Calculated properties

When the breaking of the Zr-O bond in a cluster model of ZrO2, Zr(OH)3-OZr(OH)3, on reaction with H3PO4 in the aqueous phase (2 further explicit waters, etchant at 1 mol/L, an alternative to the lowest path found, a path on which the metal first binds the new group) is calculated with r2SCAN-D4/SMD//B3LYP-D4 (remark: this method missed its lab check; the metal has fewer neighbors than in many solids, so may react far more easily than its film; the metal may hold too few waters; ωB97M-V's barriers on metals are below measured ones; forms with a further bridge, which can be much lower, were left out), the Gibbs energy of activation at 25 °C taken as the largest increase from the reactants or any preceding minimum is 54.1 kJ mol⁻¹.
We ran ωB97M-V/C-PCM//B3LYP-D4 on aqueous-phase Si–N bond breaking by HF in silicon nitride modeled by the Si(OH)3-NHSiH3 cluster (4 further explicit waters, etchant at 1 mol/L, associative path) (remark: this method missed its lab check; ωB97M-V's Si-N barriers are far below those from measured etch rates) and found that its Gibbs energy of activation at 25 °C taken as the largest increase from the reactants or any preceding minimum is 53.4 kJ mol⁻¹ and its decadic logarithm of the Eyring–Polanyi rate per bond in s⁻¹ at 25 °C with etchant at 1 mol dm⁻³ is 3.4.
When the aqueous cleavage of the Si-O bond of SiH2(SiH3)-OH (a cluster model of silicon) by OH⁻ (3 further explicit waters, etchant at 1 mol/L, associative path) is calculated with DLPNO-CCSD(T)/CBS//B3LYP-D4 plus ωB97M-V/SMD solvation (remark: this method missed its lab check), the Gibbs energy of activation at 25 °C taken as the largest increase from the reactants or any preceding minimum is 58.9 kJ mol⁻¹ and the decadic logarithm of the Eyring–Polanyi rate per bond in s⁻¹ at 25 °C with etchant at 1 mol dm⁻³ is 2.5.
When the breaking of the Si-O bond in a cluster model of SiO2, SiF3-OSi(OH)3, on reaction with H3PO4 in the aqueous phase (1 further explicit water, etchant at 1 mol/L, associative path) is calculated with ωB97M-V/SMD//B3LYP-D4 (remark: this method missed its lab check), the Gibbs energy of activation at 25 °C taken as the largest increase from the reactants or any preceding minimum is 45.9 kJ mol⁻¹, the decadic logarithm of the Eyring–Polanyi rate per bond in s⁻¹ at 25 °C with etchant at 1 mol dm⁻³ is 4.7 and the Eyring log(k_2/M⁻¹ s⁻¹) per bond at 25 °C and infinite dilution is 4.7.
When the aqueous cleavage of the Si-N bond of SiF3-NHSiH3 (a cluster model of silicon nitride) by H3PO4 (no further explicit waters, etchant at 1 mol/L, associative path) is calculated with PBE0-D3(BJ)/SMD//B3LYP-D4 (remark: this method missed its lab check; ωB97M-V's Si-N barriers are far below those from measured etch rates), the Gibbs energy of activation at 25 °C taken as the largest increase from the reactants or any preceding minimum is 35.1 kJ mol⁻¹ and the decadic logarithm of the Eyring–Polanyi rate per bond in s⁻¹ at 25 °C with etchant at 1 mol dm⁻³ is 6.7.
When the Si–N bond-breaking reaction between H2PO4⁻ and a cluster mimicking silicon nitride (Si(NH2)(OH)2-NH2) under aqueous conditions (3 further explicit waters, etchant at 1 mol/L, associative path) is calculated with LC-ωPBE-D3(BJ)/SMD//B3LYP-D4 (remark: this method missed its lab check; ωB97M-V's Si-N barriers are far below those from measured etch rates), the Gibbs energy of activation at 25 °C taken as the largest increase from the reactants or any preceding minimum is 25.1 kJ mol⁻¹ and the decadic logarithm of the Eyring–Polanyi rate per bond in s⁻¹ at 25 °C with etchant at 1 mol dm⁻³ is 8.4.
When the aqueous cleavage of the Hf-N bond of Hf(OH)3-NHHf(OH)3 (a cluster model of the oxidised surface of a nitride of Hf) by HF (3 further explicit waters, etchant at 1 mol/L, a path on which the metal first binds the new group) is calculated with ωB97M-V/C-PCM//B3LYP-D4 (remark: this method missed its lab check; the metal has fewer neighbors than in many solids, so may react far more easily than its film; the metal may hold too few waters; ωB97M-V's barriers on metals are below measured ones; forms with a further bridge, which can be much lower, were left out), the Gibbs energy of activation at 25 °C taken as the largest increase from the reactants or any preceding minimum is 82.3 kJ mol⁻¹ and the decadic logarithm of the Eyring–Polanyi rate per bond in s⁻¹ at 25 °C with etchant at 1 mol dm⁻³ is -1.6.
We ran ωB97M-V/SMD//B3LYP-D4 on Si–N bond scission in aqueous Si(CH3)(OH)2-NHSiH3, a molecular model of SiCN, by H2O with the aid of NH3 (3 further explicit waters, etchant at 1 mol/L, associative path) (remark: this method missed its lab check; ωB97M-V's Si-N barriers are far below those from measured etch rates) and found that its Gibbs energy of activation at 25 °C taken as the largest increase from the reactants or any preceding minimum is 80.7 kJ mol⁻¹, its decadic logarithm of the Eyring–Polanyi rate per bond in s⁻¹ at 25 °C with etchant at 1 mol dm⁻³ is -1.3 and its Eyring log(k_2/M⁻¹ s⁻¹) per bond at 25 °C and infinite dilution is -1.3.
We ran LC-ωPBE-D3(BJ)/SMD//B3LYP-D4 on Ge–Si oxidation by HO2⁻(aq) in SiGe modeled as the GeF3-SiH3 cluster (3 further explicit waters, etchant at 1 mol/L, an alternative to the lowest path found, multistep oxidation) (remark: this method missed its lab check; rough, as a constrained structure stands in for a saddle; ωB97M-V's barriers for Ge and SiGe are far above those from measured etch rates) and found that its Gibbs energy of activation at 25 °C taken as the largest increase from the reactants or any preceding minimum is 141.5 kJ mol⁻¹.
We ran r2SCAN-D4/SMD//B3LYP-D4 on the reaction of F⁻ with SiF3-C6H5 in water that breaks the Si-C bond (cluster model of an as-made or post-plasma low-k film) (3 further explicit waters, etchant at 1 mol/L, an alternative to the lowest path found, associative path) (remark: this method missed its lab check; rough, as a constrained structure stands in for a saddle) and found that its Gibbs energy of activation at 25 °C taken as the largest increase from the reactants or any preceding minimum is 103.8 kJ mol⁻¹.
When the aqueous cleavage of the Si-Ge bond of Si(OH)2-Ge on an edge of a ten-atom cage cut from silicon and capped with H, as on a (100) face, with Si elsewhere (a cluster model of SiGe) by HF (3 further explicit waters, etchant at 1 mol/L, associative path) is calculated with r2SCAN-D4/SMD//B3LYP-D4 (remark: this method missed its lab check; ωB97M-V's barriers for Ge and SiGe are far above those from measured etch rates), the Gibbs energy of activation at 25 °C taken as the largest increase from the reactants or any preceding minimum is 47.5 kJ mol⁻¹ and the decadic logarithm of the Eyring–Polanyi rate per bond in s⁻¹ at 25 °C with etchant at 1 mol dm⁻³ is 4.5.
When the aqueous cleavage of the Si-O bond of Si(C(CH3)3)(OH)2-OSiH3 (a cluster model of a low-k film or a silane's monolayer) by water (helped by H3PO4) (3 further explicit waters, etchant at 1 mol/L, associative path) is calculated with r2SCAN-D4/SMD//B3LYP-D4 (remark: this method missed its lab check), the Gibbs energy of activation at 25 °C taken as the largest increase from the reactants or any preceding minimum is 115.6 kJ mol⁻¹ and the decadic logarithm of the Eyring–Polanyi rate per bond in s⁻¹ at 25 °C with etchant at 1 mol dm⁻³ is -7.5.
We ran r2SCAN-D4/SMD//B3LYP-D4 on Si-N bond breaking by 2 HF (aqueous, Si3N4 cluster model Si(NHSiH3)(NH2)2-NHSiH3) (3 further explicit waters, etchant at 1 mol/L, its parts already together, associative path) (remark: this method missed its lab check; probably overstates the barrier, as another protonated group would leave first; ωB97M-V's Si-N barriers are far below those from measured etch rates) and found that its Gibbs energy of activation at 25 °C taken as the largest increase from the reactants or any preceding minimum is 45.8 kJ mol⁻¹ and its log10(k_Eyring/s⁻¹) per bond at 25 °C with 1 mol/L pre-associated etchant is 4.8.
When the aqueous cleavage of the Ga-O bond of [Ga(OH)3-OSi(OH)3]⁻ (a cluster model of a silicate of Ga) by H2O2 (keeping its O-O bond) (3 further explicit waters, etchant at 1 mol/L, an alternative to the lowest path found, a path on which the metal first binds the new group) is calculated with ωB97M-V/SMD//B3LYP-D4 (remark: this method missed its lab check; the metal has fewer neighbors than in many solids, so may react far more easily than its film; the metal may hold too few waters; ωB97M-V's barriers on metals are below measured ones; forms with a further bridge, which can be much lower, were left out), the Gibbs energy of activation at 25 °C taken as the largest increase from the reactants or any preceding minimum is 74.6 kJ mol⁻¹.
When the aqueous cleavage of the Si-Si bond of SiH2(NH2)-SiH3 (a cluster model of silicon-rich nitride) by HF (3 further explicit waters, etchant at 1 mol/L, associative path) is calculated with LC-ωPBE-D3(BJ)/SMD//B3LYP-D4 (remark: this method missed its lab check; probably overstates the barrier, as another protonated group would leave first), the Gibbs energy of activation at 25 °C taken as the largest increase from the reactants or any preceding minimum is 99.6 kJ mol⁻¹ and the decadic logarithm of the Eyring–Polanyi rate per bond in s⁻¹ at 25 °C with etchant at 1 mol dm⁻³ is -4.7.
When aqueous Ga–O bond breaking by the HF2⁻ ion in a silicate of gallium modeled as the cluster [Ga(OH)3-OSi(OH)3]⁻ (3 further explicit waters, etchant at 1 mol/L, a path on which the metal first binds the new group) is calculated with LC-ωPBE-D3(BJ)/SMD//B3LYP-D4 (remark: this method missed its lab check; continuum solvation is poor at so high a charge; the metal has fewer neighbors than in many solids, so may react far more easily than its film; the metal may hold too few waters; ωB97M-V's barriers on metals are below measured ones; forms with a further bridge, which can be much lower, were left out), the Gibbs energy of activation at 25 °C taken as the largest increase from the reactants or any preceding minimum is 37.5 kJ mol⁻¹ and the decadic logarithm of the Eyring–Polanyi rate per bond in s⁻¹ at 25 °C with etchant at 1 mol dm⁻³ is 6.2.
We ran LC-ωPBE-D3(BJ)/SMD//B3LYP-D4 on the aqueous cleavage of the Al-O bond of Al(OH)2(H2O)-OAl(OH)2(H2O) (a cluster model of Al2O3) by HCl (3 further explicit waters, etchant at 1 mol/L, its parts already together, a path on which the metal first binds the new group) (remark: this method missed its lab check; the vibrations don't confirm a saddle; the metal has fewer neighbors than in many solids, so may react far more easily than its film; the metal may hold too few waters; ωB97M-V's barriers on metals are below measured ones; forms with a further bridge, which can be much lower, were left out) and found that its Gibbs energy of activation at 25 °C taken as the largest increase from the reactants or any preceding minimum is 51.3 kJ mol⁻¹ and its log10(k_Eyring/s⁻¹) per bond at 25 °C with 1 mol/L pre-associated etchant is 3.8.
We ran LC-ωPBE-D3(BJ)/SMD//B3LYP-D4 on H3PO4 cleavage of the Si-O bond of Si(OH)3-OSi(CH3)3, a cluster model of a silylated oxide or low-k film, in water (3 further explicit waters, etchant at 1 mol/L, an alternative to the lowest path found, associative path) (remark: this method missed its lab check) and found that its Gibbs energy of activation at 25 °C taken as the largest increase from the reactants or any preceding minimum is 74.7 kJ mol⁻¹.
When the aqueous cleavage of the Si-N bond of Si(NHSiH3)(OH)2-NHSiH3 (a cluster model of silicon nitride) by HF with HCl (3 further explicit waters, etchant at 1 mol/L, its parts already together, associative path) is calculated with ωB97M-V/SMD//B3LYP-D4 (remark: this method missed its lab check; ωB97M-V's Si-N barriers are far below those from measured etch rates), the Gibbs energy of activation at 25 °C taken as the largest increase from the reactants or any preceding minimum is 22.8 kJ mol⁻¹ and the log10(k_Eyring/s⁻¹) per bond at 25 °C with 1 mol/L pre-associated etchant is 8.8.
We ran r2SCAN-D4/SMD//B3LYP-D4 on aqueous-phase Si–N bond breaking by HF in silicon nitride modeled by the Si(NH2)2(OH)-NHSiH3 cluster (no further explicit waters, etchant at 1 mol/L, associative path) (remark: this method missed its lab check; probably overstates the barrier, as another protonated group would leave first; ωB97M-V's Si-N barriers are far below those from measured etch rates) and found that its Gibbs energy of activation at 25 °C taken as the largest increase from the reactants or any preceding minimum is 103.5 kJ mol⁻¹ and its decadic logarithm of the Eyring–Polanyi rate per bond in s⁻¹ at 25 °C with etchant at 1 mol dm⁻³ is -5.3.
When Ge–Se bond cleavage in GeH2(OH)-SeGeH3 (a cluster model of GeSe) by OH⁻ in aqueous solution (3 further explicit waters, etchant at 1 mol/L, direct path with no adduct) is calculated with ωB97M-V/C-PCM//B3LYP-D4 (remark: this method missed its lab check), the Gibbs energy of activation at 25 °C taken as the largest increase from the reactants or any preceding minimum is 30.4 kJ mol⁻¹ and the decadic logarithm of the Eyring–Polanyi rate per bond in s⁻¹ at 25 °C with etchant at 1 mol dm⁻³ is 7.5.
We ran ωB97M-V/C-PCM//B3LYP-D4 on Si-Si scission by NH2O⁻(aq) (Si model cluster: SiHF2-SiH3) (3 further explicit waters, etchant at 1 mol/L, associative path) (remark: this method missed its lab check) and found that its Gibbs energy of activation at 25 °C taken as the largest increase from the reactants or any preceding minimum is 42.8 kJ mol⁻¹ and its decadic logarithm of the Eyring–Polanyi rate per bond in s⁻¹ at 25 °C with etchant at 1 mol dm⁻³ is 5.3.
When Si-Si scission by OH⁻(aq) (Si model cluster: SiF3-SiH(SiH3)2) (3 further explicit waters, etchant at 1 mol/L, an alternative to the lowest path found, associative path) is calculated with PBE0-D3(BJ)/SMD//B3LYP-D4 (remark: this method missed its lab check; rough, as a constrained structure stands in for a saddle), the Gibbs energy of activation at 25 °C taken as the largest increase from the reactants or any preceding minimum is 51.4 kJ mol⁻¹.
We ran PBE0-D3(BJ)/SMD//B3LYP-D4 on Si–O bond scission in aqueous Si(OSiH3)3-OH, a molecular model of SiO2, by H2O with the aid of NH3 (3 further explicit waters, etchant at 1 mol/L, associative path) (remark: this method missed its lab check) and found that its Gibbs energy of activation at 25 °C taken as the largest increase from the reactants or any preceding minimum is 64.8 kJ mol⁻¹ and its decadic logarithm of the Eyring–Polanyi rate per bond in s⁻¹ at 25 °C with etchant at 1 mol dm⁻³ is 1.4.